First-principles data

Formula	Symmetry	Case	Functional	¹⁷O isotropic hyperfine coupling constant [MHz]	Anisotropic ¹⁷O hyperfine coupling constant b (A∥ = a + 2b) [MHz]	Nuclear quadrupole coupling constant of ¹⁷O [MHz]	Nuclear quadrupole coupling asymmetry η	net unpaired spin inside the atomic Voronoi polyhedron [electrons]	s-orbital spin population in the atom's PAW sphere [electrons]
alpha-quartz SiO2	P3221	S on O's site next to interstitial Na, charge 0, spin 1/2, about C1 symmetry, nucleus: O with 2 Si at 1.59 to 1.73 Å and 1 Na at 2.48 Å, 1.73 Å from the atom with the most spin	HSE	-114	-17.9	-4.64	0.35	0.123	0.013